First-principles data

r2SCAN run on ZrTaSi2 in R-3m, neutral H_i center, periodic cell with 28 atoms finished: largest host-atom relaxation distance = 0.626 Å
PBEsol run on L11 NiCu in R-3m, neutral B_i center, periodic cell with 32 atoms finished: largest host-atom relaxation distance = 0.163 Å
LDA run on BaCuP in P63/mmc, neutral H interstitial, 24-atom cell finished: largest host-atom relaxation distance = 0.131 Å
PBEsol run on Nb2CO in R-3m, neutral N_i center, periodic cell with 28 atoms finished: largest host-atom relaxation distance = 0.569 Å
PBEsol run on YInN2 in R-3m, neutral O_i center, periodic cell with 28 atoms finished: largest host-atom relaxation distance = 0.526 Å
LDA run on Ge9Si in Cm, neutral Si_i center, periodic cell with 30 atoms finished: largest host-atom relaxation distance = 0.312 Å
r2SCAN run on TiRu2NbO8 in Cmmm, neutral H_i center, periodic cell with 24 atoms finished: largest host-atom relaxation distance = 0.296 Å
PBE run on Ga3AlP4 in P-4m2, neutral F interstitial, 32-atom cell finished: largest host-atom relaxation distance = 0.267 Å
r2SCAN run on BaSr3 in Fm-3m, neutral Ba_i center, periodic cell with 32 atoms finished: largest host-atom relaxation distance = 1.605 Å
PBE run on AgGaSbCl in R3m, neutral Ag_i center, periodic cell with 28 atoms finished: largest host-atom relaxation distance = 2.017 Å
LDA run on Cr2S3 in R-3, neutral Cr_i center, periodic cell with 30 atoms finished: largest host-atom relaxation distance = 0.127 Å
r2SCAN run on chalcopyrite MgSiAs2, neutral Si_i center, periodic cell with 32 atoms finished: largest host-atom relaxation distance = 0.713 Å
r2SCAN run on Al4N3P in P-43m, neutral Ar interstitial, 64-atom cell finished: largest host-atom relaxation distance = 2.752 Å
PBE run on Mg3Sb2 in P-3m1, neutral Cu_i center, periodic cell with 30 atoms finished: largest host-atom relaxation distance = 0.429 Å
PBE run on wurtzite AlAs, neutral As_i center, periodic cell with 48 atoms finished: largest host-atom relaxation distance = 1.357 Å
PBEsol run on Hf2Zr2CN2 in R3m, neutral Hf_i center, periodic cell with 28 atoms finished: largest host-atom relaxation distance = 0.253 Å
r2SCAN run on CdZn2S3 in I-4m2, neutral O_i center, periodic cell with 30 atoms finished: largest host-atom relaxation distance = 0.590 Å
PBE run on Sr2In2GaPb in P3m1, neutral Ga_i center, periodic cell with 24 atoms finished: largest host-atom relaxation distance = 0.853 Å
PBE+D3(BJ) run on trigonal Te, neutral O_i center, biaxial ε∥ = +1% on (0001), 27 atoms/cell finished: largest host-atom relaxation distance = 0.426 Å
PBE run on BaZnPF in P4/nmm, neutral Li_i center, periodic cell with 32 atoms finished: largest host-atom relaxation distance = 0.452 Å
PBEsol run on Se in P3121, neutral Cu interstitial, 27-atom cell finished: largest host-atom relaxation distance = 0.447 Å
PBE run on Zn2SiO4 in I-42d, neutral Zn interstitial, 28-atom cell finished: largest host-atom relaxation distance = 1.642 Å
PBE+D3(BJ) run on HfSSe in P3m1, neutral S_i center, periodic cell with 27 atoms finished: largest host-atom relaxation distance = 1.054 Å
PBEsol run on tetragonal CsAuCl3 perovskite in I4/mmm, neutral O_i center, periodic cell with 30 atoms finished: largest host-atom relaxation distance = 1.086 Å